| Compound | Space group | System | Functional | Remark | Result |
|---|---|---|---|---|---|
| ordered CaSe<sub>0.5</sub>S<sub>0.5</sub> | P4/mmm | - | DFT (r2SCAN) | - | Ca RMS displacement per axis at 298 K 0.094 Å; Se RMS displacement per axis at 298 K 0.085 Å; S RMS displacement per axis at 298 K 0.092 Å |
| CaIrF<sub>6</sub> | R-3 | - | r²SCAN and HSE06 | - | wavenumber of the most intense infrared band 547 cm-1; band strength A of the most intense IR absorption 1023 km/mol; total IR intensity 2230 km/mol; largest ω<sub>LO</sub> among the polar modes 652 cm-1 |
| Sc<sub>2</sub>(CN<sub>2</sub>)<sub>3</sub> | C2/m | free holes | HSE06 + SOC | - | S (900 K, doping 1e+18 cm⁻³) 717 μV/K; S (900 K, doping 1e+19 cm⁻³) 519 μV/K; S (900 K, doping 1e+20 cm⁻³) 322 μV/K; S (900 K, doping 1e+21 cm⁻³) 141 μV/K |
| Y3AlO6 | R-3 | holes | HSE06 + SOC | - | S (900 K, doping 1e+18 cm⁻³) 811 μV/K; S (900 K, doping 1e+19 cm⁻³) 613 μV/K; S (900 K, doping 1e+20 cm⁻³) 415 μV/K; S (900 K, doping 1e+21 cm⁻³) 220 μV/K |
| ThPtSn | F-43m | at 600 K | DFT (r2SCAN) | - | upper cut-off frequency enclosing 50% of the integrated spectral thermal conductivity κ(ω) for 100 nm grains 61 cm-1; upper cut-off frequency enclosing 90% of the integrated spectral thermal conductivity κ(ω) for 100 nm grains 132 cm-1 |
| K2Li2Se4U | C2/m | absolute temperature 300 K | r²SCAN+rVV10 | - | κ<sub>lat</sub> 2.1 W m-1 K-1; κ<sub>L</sub> (isotopically pure) 2.1 W m-1 K-1; lattice thermal conductivity at a grain size of 100 nm 1.6 W m-1 K-1; lattice thermal diffusivity 1.4 mm²/s; C<sub>V</sub> 1.49 MJ/(m³ K); mode-heat-capacity-weighted average anharmonic linewidth as a percentage of frequency 1.6 |
| La<sub>2</sub>MgFeO<sub>6</sub> | C2/m | - | r²SCAN+U and HSE06 | - | wavenumber of the most intense infrared band 356 cm-1; band strength A of the most intense IR absorption 1404 km/mol; total IR intensity 9325 km/mol; largest ω<sub>LO</sub> among the polar modes 719 cm-1 |
| CsCl-type YRh | - | - | DFT (r2SCAN) | - | superconducting T<sub>c</sub> for a Coulomb pseudopotential of 0.10 0.00 K; superconducting T<sub>c</sub> for a Coulomb pseudopotential of 0.16 0.00 K |
| Cs<sub>2</sub>VF<sub>6</sub> | Cmcm | - | r²SCAN+U | - | averaged Cs self-IFC 37 N/m; averaged V self-IFC 542 N/m; averaged F self-IFC 114 N/m |
| Ti5Ge3 | P63/mcm | at 600 K | DFT (r2SCAN) | - | cubic force at classical thermal amplitudes (% of harmonic) 18; % of heat-carrying phonon scattering from 4ph processes 12; coherences' conductivity κ<sub>C</sub> as a percentage of total lattice thermal conductivity 4 |
| Cu<sub>2</sub>In<sub>2</sub>SeS<sub>3</sub> | C2 | - | HSE06 + SOC | - | carrier concentration n = p in the undoped material at 600 K 6.6e+14 cm^-3; carrier concentration n = p in the undoped material at 900 K 4.7e+16 cm^-3 |
| RbTmS<sub>2</sub> | R-3m | - | r²SCAN+rVV10 | - | Rb RMS displacement per axis at 298 K 0.119 Å; Tm RMS displacement per axis at 298 K 0.083 Å; S RMS displacement per axis at 298 K 0.089 Å |
| CuNi<sub>2</sub>(PO<sub>4</sub>)<sub>2</sub> | P2<sub>1</sub>/c | absolute temperature 600 K | r²SCAN+U | - | cutoff frequency for 50% of the phonon heat transport 70 cm-1; cutoff frequency for 90% of the phonon heat transport 173 cm-1 |
| Gd<sub>5</sub>V<sub>2</sub>O<sub>12</sub> | C2 | absolute temperature 300 K | r²SCAN+U | - | κ<sub>L</sub> along a 6.7 W m-1 K-1; lattice contribution to the b-axis thermal conductivity 6.9 W m-1 K-1; lattice thermal conductivity along the c axis 6.1 W m-1 K-1 |
| HgCdOSe | Pca2<sub>1</sub> | - | r²SCAN + SOC | The undoped crystal's own electrons and holes change the coefficient by 10 μV/K or more up to 10²⁰ per cm³ at 300 K, up to 10²¹ at 600 K and up to 10²¹ at 900 K, and the second set's often at heavier doping and lower temperature too. Those values, of which some even have their sign reversed, hang on the overlap, and on giving electrons and holes the same relaxation time. r2SCAN can close a real gap. HSE06 gives these bands a gap of 0.16 eV | Seebeck tensor component S<sub>aa</sub> at room temperature without doping -34 μV/K; Seebeck tensor component S<sub>aa</sub> at 600 K without doping -47 μV/K; Seebeck tensor component S<sub>aa</sub> at 900 K without doping -56 μV/K; intrinsic b-axis thermopower at room temperature -46 μV/K; intrinsic b-axis thermopower at 600 K -63 μV/K; intrinsic b-axis thermopower at 900 K -76 μV/K |
| KLaPdO<sub>3</sub> | C2/m | - | DFT (r2SCAN) | - | wavenumber of the most intense infrared band 607 cm-1; band strength A of the most intense IR absorption 1120 km/mol; total IR intensity 3967 km/mol; largest ω<sub>LO</sub> among the polar modes 689 cm-1 |